Formula & Space group & Case & Theory & Remark & Result & measured \\
\hline
SrHfC4 & C2/m & - & PBE & - & density of states at the Fermi level 0.253 states/eV per atom; shear modulus (Hill average) 47.76 GPa; Young's modulus (Hill average) 124.2 GPa & - \\
TiNbO$_4$ & #65 & - & rev-vdW-DF2 & - & density of states at the Fermi level 0.632 states/eV per atom & - \\
MnWSb$_2$ & #164 & - & PBEsol & - & density of states at the Fermi level 1.147 states/eV per atom; largest spin moment on one atom 3.098 μB & - \\
SnCl$_3$ & #162 & - & PBE+D3(BJ) & - & density of states at the Fermi level 1.271 states/eV per atom & - \\
LiVSe$_2$ & #166 & at 6 GPa & PBEsol & - & density of states at the Fermi level 1.296 states/eV per atom; mean Fermi velocity 0.976 10⁵ m/s; spin polarisation near the Fermi level 95.57 %; largest spin moment on one atom 1.784 μB & - \\
GePbC & #156 & - & r²SCAN & - & density of states at the Fermi level 0.344 states/eV per atom & - \\
ordered Sn$_{0.5}$Ge$_{0.5}$ & #216 & - & PBEsol & - & density of states at the Fermi level 0.041 states/eV per atom & - \\
VN (vanadium nitride) & #186 & biaxially strained by +1.5% in the (0001) plane & PBE & - & density of states at the Fermi level 0.545 states/eV per atom; mean Fermi velocity 2.296 10⁵ m/s; energy relative to the unstrained cell 4.037 meV/atom; mean in-plane stress, positive in tension 3.833 GPa & - \\
PbRuO$_3$ & #221 & at 5 GPa & r²SCAN & - & density of states at the Fermi level 0.264 states/eV per atom; spin polarisation near the Fermi level -51.87 %; largest spin moment on one atom 1.145 μB & - \\
FeNi$_3$B$_4$ & #6 & +5.4% shear deformation between [010] and [001] & PBEsol & - & density of states at the Fermi level 0.434 states/eV per atom; spin polarisation near the Fermi level -7.83 %; largest spin moment on one atom 0.532 μB; energy relative to the unstrained cell 11.32 meV/atom; shear stress 8.581 GPa & - \\
SbNbSe$_4$ & #65 & - & PBE & - & density of states at the Fermi level 0.329 states/eV per atom & - \\
L12 Ti$_3$Au & - & - & PBEsol & - & density of states at the Fermi level 1.716 states/eV per atom; shear modulus (Hill average) 27.24 GPa; Young's modulus (Hill average) 77.00 GPa; elastic constant C11 180.8 GPa; elastic constant C12 131.2 GPa; elastic constant C44 29.04 GPa & - \\
fcc lead & - & - & PBE & - & density of states at the Fermi level 0.526 states/eV per atom; mean Fermi velocity 13.57 10⁵ m/s; shear modulus (Hill average) 11.62 GPa; Young's modulus (Hill average) 31.74 GPa; elastic constant C11 48.27 GPa; elastic constant C12 35.12 GPa & shear modulus = 5.5 GPa (293 K), Young's modulus = 16 GPa (fcc, 298 K), C11 = 49.66 GPa (fcc, single crystal, 296 K, adiabatic), C12 = 39.2 GPa (fcc) \\
TlBPAs & R3m & on the lattice of InBPAs & BLYP & - & density of states at the Fermi level 0.100 states/eV per atom & - \\
Ba$_2$TiRuO$_6$ & #225 & input cell with Fm-3m symmetry & r²SCAN & - & density of states at the Fermi level 0.227 states/eV per atom; spin polarisation near the Fermi level -100 %; largest spin moment on one atom 1.143 μB & - \\
A15 V3Ga & Pm-3n & - & PBE & - & density of states at the Fermi level 2.156 states/eV per atom & - \\
Ti$_2$TaNbSi$_2$Ge$_2$ & #25 & biaxially strained by +2% in the (010) plane & r2SCAN+rVV10 & - & density of states at the Fermi level 0.428 states/eV per atom & - \\
Mo$_2$IrCu & #25 & - & revPBE & - & density of states at the Fermi level 0.700 states/eV per atom; mean Fermi velocity 3.957 10⁵ m/s & - \\
Sr$_2$ZrRuO$_6$ & #123 & - & PBEsol & not the ground state & density of states at the Fermi level 0.409 states/eV per atom; spin polarisation near the Fermi level 12.55 %; largest spin moment on one atom 0.511 μB & - \\
Pt$_5$NiGe$_2$Si$_2$ & #8 & biaxially strained by -3% in the (001) plane, cell otherwise fixed & LDA & - & density of states at the Fermi level 0.337 states/eV per atom; mean in-plane stress, positive in tension -15.98 GPa & - \\
face-centered cubic nickel & - & - & WC & - & density of states at the Fermi level 1.662 states/eV per atom; mean Fermi velocity 2.955 10⁵ m/s; spin polarisation near the Fermi level -79.98 %; shear modulus (Hill average) 91.17 GPa; Young's modulus (Hill average) 239.2 GPa; elastic constant C11 281.0 GPa & shear modulus = 76 GPa (typical value), Young's modulus = 206 GPa (purity >98%), C11 = 250 GPa (rounded values) \\
TiSiTe2 & Pmm2 & - & PBE & - & density of states at the Fermi level 0.517 states/eV per atom & - \\
Ti (titanium) & #229 & - & PBEsol & - & density of states at the Fermi level 2.043 states/eV per atom; mean Fermi velocity 3.153 10⁵ m/s & - \\
SnMoSe4 & P-6m2 & at 6 GPa & PBE & - & density of states at the Fermi level 0.333 states/eV per atom & - \\
fcc silver & - & - & WC+SOC & - & density of states at the Fermi level 0.288 states/eV per atom; mean Fermi velocity 13.90 10⁵ m/s & - \\